First-principles data

CaGa2GeN4 [I-42m] was studied in G₀W₀@r2SCAN (with r2SCAN's spin-orbit coupling added), where its calculated smallest direct gap from G0W0 with spin-orbit coupling equals 3.10 eV and its calculated direct QP gap minus fundamental QP gap (G_0W_0, SOC included) equals 0.10 eV. Within G₀W₀@r2SCAN (with r2SCAN's spin-orbit coupling added), Zn2Ge2Sb3P [C2] is found to have a calculated smallest direct gap from G0W0 with spin-orbit coupling of 0.63 eV and a calculated direct QP gap minus fundamental QP gap (G_0W_0, SOC included) of 0.00 eV. Within G₀W₀@r2SCAN (with r2SCAN's spin-orbit coupling added), Sr3Zr2O7 [Cmc21] is found to have a calculated smallest direct gap from G0W0 with spin-orbit coupling of 6.02 eV and a calculated direct QP gap minus fundamental QP gap (G_0W_0, SOC included) of 0.01 eV. Within G₀W₀@r2SCAN (with r2SCAN's spin-orbit coupling added), MgGa$_2$SnN$_4$ [I$\bar{4}$2m] is found to have a calculated smallest direct gap from G0W0 with spin-orbit coupling of 2.62 eV and a calculated direct QP gap minus fundamental QP gap (G_0W_0, SOC included) of 0.00 eV. Within G₀W₀@r2SCAN (with r2SCAN's spin-orbit coupling added), Li$_5$TlCl$_8$ [Cmmm] is found to have a calculated smallest direct gap from G0W0 with spin-orbit coupling of 4.83 eV and a calculated direct QP gap minus fundamental QP gap (G_0W_0, SOC included) of 0.00 eV. Sb$_4$Se$_3$S$_3$ [Pmc2$_1$] was studied in G₀W₀@r2SCAN (with r2SCAN's spin-orbit coupling added), where its calculated smallest direct gap from G0W0 with spin-orbit coupling equals 1.59 eV and its calculated direct QP gap minus fundamental QP gap (G_0W_0, SOC included) equals 0.12 eV. Within G₀W₀@r2SCAN (with r2SCAN's spin-orbit coupling added), SiSeS [P2$_1$/c] is found to have a calculated smallest direct gap from G0W0 with spin-orbit coupling of 4.28 eV and a calculated direct QP gap minus fundamental QP gap (G_0W_0, SOC included) of 0.09 eV. Within G₀W₀@r2SCAN (with r2SCAN's spin-orbit coupling added), Li6Zr2O7 [C2/c] is found to have a calculated smallest direct gap from G0W0 with spin-orbit coupling of 6.70 eV and a calculated direct QP gap minus fundamental QP gap (G_0W_0, SOC included) of 0.04 eV. MgHgSn$_2$As$_4$ [I$\bar{4}$] was studied in G₀W₀@r2SCAN (with r2SCAN's spin-orbit coupling added), where its calculated smallest direct gap from G0W0 with spin-orbit coupling equals 0.31 eV and its calculated direct QP gap minus fundamental QP gap (G_0W_0, SOC included) equals 0.00 eV. AsGaS3 [Cmc21] was studied in G₀W₀@r2SCAN (with r2SCAN's spin-orbit coupling added), where its calculated smallest direct gap from G0W0 with spin-orbit coupling equals 2.23 eV and its calculated direct QP gap minus fundamental QP gap (G_0W_0, SOC included) equals 0.80 eV. Within G₀W₀@r2SCAN (with r2SCAN's spin-orbit coupling added), orthorhombic barium digermanide is found to have a calculated smallest direct gap from G0W0 with spin-orbit coupling of 1.23 eV and a calculated direct QP gap minus fundamental QP gap (G_0W_0, SOC included) of 0.12 eV. Within G₀W₀@r2SCAN (with r2SCAN's spin-orbit coupling added), Sr$_3$Sn$_2$O$_7$ [Cmcm] is found to have a calculated smallest direct gap from G0W0 with spin-orbit coupling of 4.86 eV and a calculated direct QP gap minus fundamental QP gap (G_0W_0, SOC included) of 0.16 eV. Within G₀W₀@r2SCAN (with r2SCAN's spin-orbit coupling added), AsPO$_4$ [Pnma] is found to have a calculated smallest direct gap from G0W0 with spin-orbit coupling of 8.00 eV and a calculated direct QP gap minus fundamental QP gap (G_0W_0, SOC included) of 0.02 eV. Within G₀W₀@r2SCAN (with r2SCAN's spin-orbit coupling added), Mg$_2$Cd$_2$TeSe$_3$ [C2] is found to have a calculated smallest direct gap from G0W0 with spin-orbit coupling of 2.79 eV and a calculated direct QP gap minus fundamental QP gap (G_0W_0, SOC included) of 0.00 eV.